First-principles data

According to DFT-HSE06, the germanium–nitrogen complex (Ge_Al–N_i) in wurtzite aluminium nitride (charge -1, spin 1/2, about Cs symmetry, nucleus: Al with 4 N at 1.87 to 1.89 Å, 4.94 Å from the atom with the most spin, mean of 2 alike) (remark: this charge is never the stable one) has a ²⁷Al CQ of 2.20 MHz, an asymmetry of the EFG tensor of 0.39, a ∫(ρ↑ − ρ↓) dV over the atom's Voronoi cell of 0.004 electrons, a s-orbital spin population in the atom's PAW sphere of 0.002 electrons and a p-projected spin magnetization within the atom's PAW sphere of 0.002 electrons.

At the DD-PBE0 on HSE06 geometries level, the hafnium–hydrogen complex (Hf_Al–H_i) in alpha-aluminum(III) oxide (charge +1, spin 1/2, about C1 symmetry, nucleus: Al with 6 O at 1.89 to 1.93 Å and 1 H at 1.93 Å, 1.93 Å from the atom with the most spin) (remark: this charge is never the stable one) shows a ²⁷Al CQ of 0.57 MHz and a ∫(ρ↑ − ρ↓) dV over the atom's Voronoi cell of -0.004 electrons.